PbHgSSe (R3m) by PET-OMAD-S (machine-learned potential) → elastic constant C11 48.08 GPa, elastic constant C12 35.79 GPa, elastic constant C13 24.82 GPa, elastic constant C33 51.18 GPa, elastic constant C44 -17.29 GPa